DFT results

wurtzite aluminium nitride, -1.6% biaxial strain in the (10-10) plane | GGA-PBE | electron band mass 0.30 m_e
Sc4Al3N7 (space group R-3m), +2% biaxial strain in the (0001) plane, other dimensions held | GGA-PBEsol | electron band mass 0.34 m_e
Ba-Sr-Mg-Bi compound BaSrMg₄Bi₄ (space group P-3m1, trigonal) | GGA-PBE | electron band mass 0.03 m_e
Bi2FeAlO6 (space group R3) | GGA-PBEsol (remark: doubtful) | electron band mass 5.44 m_e
copper scandium aluminum oxide Cu₂ScAlO₄ (space group P-6m2, hexagonal), +3% biaxial strain in the (11-20) plane | GGA-PBEsol | electron band mass 0.61 m_e
MgZnSe2 (space group R-3m), -2% uniaxial strain along [0001] | GGA-PBE (remark: doubtful: the gap is so narrow that the bands may be inverted) | electron band mass 0.22 m_e
orthorhombic SiP2 (space group Pbam) | r²SCAN+D3(BJ) | electron band mass 0.32 m_e
AgSbTi₂O₆ (space group R3, rhombohedral) | r²SCAN | electron band mass 1.40 m_e
scandium zinc indium oxide ScZnInO₄ (space group R3m, rhombohedral) | GGA-PBEsol | electron band mass 0.26 m_e
CdSnO3 (space group R32), -1.5% biaxial strain in the (0001) plane | GGA-PBEsol | electron band mass 0.16 m_e
YScSi2O7 (space group C2) | WC | electron band mass 1.84 m_e
Sc2Ge2Te5 (space group P-3m1) | vdW-DF (remark: doubtful) | electron band mass 0.55 m_e
GeSiO4 (space group C2), on the lattice of SnSiO4 | GGA-PBE | electron band mass 0.60 m_e
K2Se3 (space group Cmc21), -3% biaxial strain in the (010) plane | LDA (remark: doubtful) | electron band mass 0.56 m_e
cesium rhenium selenide CsReSe₄ (space group I4₁/amd, tetragonal) | GGA-PBE | electron band mass 0.75 m_e
CdZn₄S₄Se (space group R3m, rhombohedral), +0.75% biaxial strain in the (0001) plane | GGA-PBE | electron band mass 0.15 m_e